the aqueous cleavage of the Si-O bond of SiF3-OSi(OH)3 (a cluster model of SiO2) by water (helped by HF), 3 further explicit waters, etchant at 1 mol/L, associative path by ωB97M-V/C-PCM//B3LYP-D4 (remark: this method missed its lab check; in ωB97M-V/SMD it lies below a neighboring minimum, so is no barrier from that side) => G_rel of the 2nd TS (2 H transfers, T = 25 °C, zero at isolated reactants) 28.9 kJ/mol, Gibbs free energy change at 25 °C from the isolated reactants to the third transition state (transfer of hydrogen) 43.9 kJ/mol
N at the (20-21)[1-210] symmetric tilt grain boundary in hcp Ru, 1.39 solute atoms per nm² by RPBE (remark: the same calculation in r2SCAN missed its lab check) => segregation energy at the most favorable segregation site, referenced to the lowest-energy bulk Ru site (negative means segregation is favorable) -1.16 eV
ZrO₂:Ce (12.5 cat%) in the monoclinic P21/c phase, 0 GPa, Zr₂₈Ce₄O₆₄ quasirandom supercell, single configuration by r2SCAN+rVV10 => monoclinic β angle 99.0 degrees, cell volume normalized per cation site 36.21 Å³
SO₂ on an otherwise clean Cu(111) surface, non-dissociative adsorption, θ = 1.14 nm⁻² by r2SCAN+rVV10 => Q_Bader(adsorbate), net -0.81 e, adsorbate-induced work function change 0.16 eV
bare W(110), reaction Hf(OiPr)4 → C12H27HfO4* + H* (by C-H scission; Hf(OiPr)4 = tetraisopropoxohafnium) at a full inhibitor layer of butanethiol (bound by BuSH → C4H9* + S* + ½ H2; 2.7 per nm²), less one molecule per cell,, 1.48 nm² cell by optB88-vdW//r2SCAN+rVV10 (remark: not checked against measurements; a higher saddle may lie on the way; an unconfirmed saddle; the inhibitors move aside, over an unknown barrier) => apparent barrier (transition state vs. separated reactants) -0.94 eV, Ea from the adsorbed state 1.26 eV, shift of the transition-state energy by the inhibitor, inhibited less uninhibited surface, each at its best site 1.92 eV
zinc-blende InP [F-43m], Co on In's site, charge -1, 3 unpaired electrons, no free-carrier scattering, 1e20 defects/cm³ by r2SCAN + T-matrix and Boltzmann transport (remark: this method missed its lab check on dopants that give free carriers; the defect's scattering is probably a little low; leaves out scattering by the defect's spin or reorientation) => reduction in lattice thermal conductivity at room temperature 44 %, 300 K thermal resistivity rise due to defects 12 m K/kW
m-HfO₂(-111) chlorinated to 9.2 Cl per nm², reaction Hf(Me2amd)2* + Cl* + H(Me2amd)(g) → Hf(Me2amd)3* + HCl(g) (Me2amd = N,N'-dimethylacetamidinate) at a top Hf atom (originally bonded to 4 O and 3 Cl), 1.31 nm² surface cell by r2SCAN+rVV10 (remark: not checked against measurements; includes the strain of a crowded layer; may include a rearrangement of the surface) => reaction energy for uptake of the ligand 0.46 eV
gaseous Te(NMe2)(OH)⁻, doublet, anion of: (dimethylamido)(hydroxo)tellurium by ωB97X-D3(BJ) => Te–N interatomic distance 2.166 Å, Te–O interatomic distance 2.185 Å, bond angle ∠(N–Te–O) 158 degrees
ordered Hf₀.₅Zr₀.₅O₂ [Pc, #7], Sr at the Hf position, chemically ordered alloy, most stable configuration at every charge state by DFT-r2SCAN (remark: not checked against measurements) => lowest principal value of the elastic dipole tensor for q = -2, EF = E_VBM (positive = expansive) 14.4 eV, middle of the three eigenvalues of the elastic dipole P, charge state q = -2, Fermi level pinned at the VBM, P > 0 for expansion 20.9 eV, maximum eigenvalue of the elastic dipole tensor Pij for q = -2 and EF = E_VBM (positive = expansive) 26.5 eV
GaN [P6₃mc, #186], wurtzite, uniaxial compression along [2-1-10], all other stress components relaxed by DFT-r2SCAN => relative volume change at 12% compressive strain -7.2 %, relative volume change at 14% compressive strain -8.7 %
the gas-phase reaction PhMe → cyclo[CCHCHCHCHCH] + CH3 by a collision-limit estimate on ωB97M-V//PBE0-D3(BJ) with Lindemann falloff (remark: not checked against measurements) => log10 of the upper limit to the rate constant in s⁻¹ at 300 °C in 100 Pa of N₂ -21.5
O vacancy with added N near the amorphous Al₂O₃/amorphous SiO₂ interface, depth in a-Al₂O₃ = 0.6 Å, relative to interface 1 by DFT-HSE06 (remark: one site in one model; one charge is only metastable; the glass itself may hold the carrier; an unsure charge correction; this method missed its lab check) => defect level (+3/+2) above EV of a-Al₂O₃ -0.66 eV
diamond (111) (H-terminated apart from the reacting site), reaction C2H2(g) → C2H2* (addition to dangling bonds; one C atom bonds to each site) at two neighbouring top atoms (bare C and bare C), 0.88 nm² surface cell by r2SCAN+rVV10 (remark: a structure isn't fully relaxed; its electronic state is in doubt) => zero-point energy correction to the transition-state energy relative to the separated reactants 0.00 eV, zero-point energy correction to the adsorption energy before reaction 0.02 eV, ΔE_ZPE of the product state, referenced to the separated reactants 0.22 eV
gaseous FeOF2, name: difluorooxoiron by ωB97M-V//ωB97X-D3(BJ) => O 2p character of the excess-electron orbital in the relaxed anion 90 %, Fe 3d character of the excess-electron orbital in the relaxed anion 6 %, r_rms of the extra electron's orbital in the relaxed anion 1.1 Å
AlRh [Pm-3m, #221], atomic site-swapping disorder, LRO parameter 0.91, ordered = 1, random = 0, no phonons, orientation-averaged by LDA + Kubo-Greenwood on PBEsol geometries (remark: not checked against measurements) => ρ0 157 μΩ·cm
MgO [Fm-3m, #225], S at the O position, atoms exchanged with reservoirs of the pure elements by rev-vdW-DF2 with HSE06 band edges (remark: not checked against measurements) => midgap formation energy 5.59 eV, energetically most favorable charge state, Fermi level halfway between VBM and CBM 0.00 e
non-crystalline InGaZnO₄, In atom (bonded to 7 O; to 6 O without the defect; 3.73 Å from the defect) at an O vacancy holding two H (charge 0; as two H on metals; the missing O was bonded to 1 In and 2 Ga; nearest metals Ga at 2.0 Å, Ga at 2.0 Å, In at 2.4 Å, Zn at 2.9 Å and Zn at 3.0 Å) by LAK on r2SCAN geometries (remark: such values missed their lab check, which had only other elements; a learned potential made the glass) => nuclear quadrupole interaction constant C_Q(¹¹⁵In) 92 MHz
bixbyite Y₂O₃, complex of N at the O position and Ge at the Y position, charge +4, C1 symmetry, further mode above the host's phonon bands: the highest of 2, largest on an O with 1 Ge, 3 Y and 1 O as neighbours by DFT-r2SCAN => wave number within the harmonic approximation 763 1/cm
gaseous LiBr, name: lithium bromide by ωB97X-D3(BJ) => Li–Br interatomic distance 2.170 Å
hydrogen interstitial near the heterointerface of an amorphous Al₂O₃ film on amorphous InGaZnO₄, amorphous InGaZnO₄ layer, 0.5 Å away from interface 1, bonded to 1 oxygen when the charge is +1, and to 1 gallium and 1 zinc when it is -1 by DFT-r2SCAN (remark: one site in one model; the same calculation in HSE06 missed its lab check) => U_eff = E(q+1) + E(q−1) − 2E(q) at q = 0 -4.10 eV
reaction Ti(CH3CH(CH3)O)2* → Ti(CH3CH(CH3)O)* + CH3CH(CH3)O* on Al-terminated Al3Ti(110) by RPBE//rev-vdW-DF2 (remark: the program warned about an electronic state) => activation energy from the adsorbed reactant 1.01 eV
the second transition state in the aqueous cleavage of the Si-C bond of Si(CH2SiH3)2(OH)-CH2SiH3 (a cluster model of SiC or SiCO) by acid hydrolysis with H3O⁺, 3 further explicit waters, etchant at 1 mol/L, dissociative path; at this point: Si-C breaks and H transfer by ωB97M-V/SMD//B3LYP-D4 => Wiberg bond index of the Si–C bond to the leaving group 0.06, intrinsic atomic orbital (IAO) charge on the Si center 1.69 e, IAO charge on the leaving C -0.90 e
N on the O sublattice at the 180° domain boundary on (100) in polar orthorhombic Hf₀.₅Zr₀.₅O₂ (Pca2_1, No. 29), with the tetragonal pattern reversed and the polar layers in register, cations ordered in planes that alternate along c, charge -1, defect at (0.25, 0.75, 0.25) of the non-polar parent's cell, 3-fold O site, one defect per 51 Å² of wall, wall moving with oxygen crossing the cation plane by HSE06 on r2SCAN+rVV10 geometries (remark: not checked against measurements) => pristine-wall migration barrier for the same area of wall 0.106 eV
an isolated pair of neutral As and Re atoms, lowest electronic state found, spin-unrestricted by scalar-relativistic r2SCAN => number of excess majority-spin electrons at a distance of 0.8 Å 0.00, number of excess majority-spin electrons at a distance of 0.9 Å 0.00, number of excess majority-spin electrons at a distance of 1 Å 0.00, number of excess majority-spin electrons at a distance of 1.1 Å 0.00, number of excess majority-spin electrons at a distance of 1.2 Å 0.00, number of excess majority-spin electrons at a distance of 1.3 Å 2
AlH2(CH3) adsorbed on Al-terminated Al3Ta(110) by detailed balance with unit sticking on RPBE//rev-vdW-DF2 (remark: the same calculation in rev-vdW-DF2 missed its lab check on binding energies) => log10(k_des/s⁻¹) at 200 °C 0.4, log10(k_des/s⁻¹) at 300 °C 3.4, log10(k_des/s⁻¹) at 400 °C 5.5
SiI₄ on the Si-precovered (7.3 atoms nm⁻²), Si-terminated tetragonal MoSi₂(112) surface, surface cell area 1.24 nm² by rev-vdW-DF2 (remark: this method missed its lab check on clean surfaces; an adsorbate has partly split; an adsorbed state may be short-lived; the search may have missed a lower arrangement of the layer; it binds differently on the clean surface) => change in adsorption energy relative to the clean surface (positive = weaker binding) 1.18 eV
α-quartz SiO₂, complex of B at the Si position and Al at the Si position, charge -1, spin 1/2, about C1 symmetry, nucleus: O with 1 B at 1.44 Å and 1 Si at 1.59 Å, 2.35 Å from the atom with the most spin by DFT-HSE06 (remark: HSE06, which gave the structure, may spread the hole too far) => isotropic hyperfine interaction with the oxygen-17 nucleus -2.66 MHz, ¹⁷O dipolar hyperfine coupling T (A∥ = a_iso + 2T) -9.21 MHz, ¹⁷O CQ -6.10 MHz, EFG asymmetry parameter η 0.34, site spin magnetisation (Voronoi-cell integration) 0.049 electrons, local s-channel spin population (PAW-sphere projection) 0.001 electrons
c-BN, Sb at the B position, net charge +2 e by r2SCAN + T-matrix (remark: not checked against measurements; the defect's scattering is probably a little low; a weak resonance can come from the cell's size) => resonance frequency for phonon scattering 5.5 THz
sapphire (Al₂O₃), Hf at the Al position, charge 0, spin 1/2, about C3 symmetry, nucleus: Al with 6 O at 1.84 to 1.97 Å, 3.62 Å from the atom with the most spin, mean of 3 alike by DFT-HSE06 => ²⁷Al quadrupolar coupling constant 2.40 MHz, EFG asymmetry parameter η 0.61, site spin magnetisation (Voronoi-cell integration) 0.001 electrons
CH₃C on TiN(100) with mixed N/Ti termination, surface cell area 1.07 nm² by RPBE//rev-vdW-DF2 (remark: not checked against measurements) => ΔEf per adsorbate at 0.9 nm^-2 vs. CH₄(g) and H₂(g), mean 3.68 eV, ΔEf per adsorbate at 1.9 nm^-2 vs. CH₄(g) and H₂(g), mean 3.69 eV, ΔEf per adsorbate at 3.7 nm^-2 vs. CH₄(g) and H₂(g), mean 3.73 eV, ΔEf per adsorbate at 4.7 nm^-2 vs. CH₄(g) and H₂(g), mean 3.77 eV, ΔEf per adsorbate at 5.6 nm^-2 vs. CH₄(g) and H₂(g), mean 3.79 eV, ΔEf per adsorbate at 6.5 nm^-2 vs. CH₄(g) and H₂(g), mean 3.87 eV
the reaction MoBr2* → MoBr* + Br* on Mo(110) by non-spin-polarized r2SCAN+rVV10//rev-vdW-DF2 (remark: the same calculation in rev-vdW-DF2 missed its lab check; these minima needn't be the lowest) => forward energy barrier measured from the nearest reactant-side minimum along the reaction path 0.241 eV, reverse Ea from the product-side minimum next to the TS 0.399 eV
Ti [P6₃/mmc, #194], Si diffusion via vacancies, on the Ti sublattice, in a pair with one Ti vacancy by RPBE on r2SCAN geometries (remark: the same calculation in r2SCAN missed its lab check on differences between solutes) => Q with thermal equilibrium vacancies 3.06 eV, extrinsic diffusion activation energy (fixed vacancy concentration) 0.97 eV